First-principles data

According to HSE06, Cs₂PuO₅ (space group P4/mmm, #123) has a calculated smallest direct gap of 2.29 eV, a calculated E_g (with SOC) of 1.65 eV and a calculated direct band gap with SOC of 1.82 eV.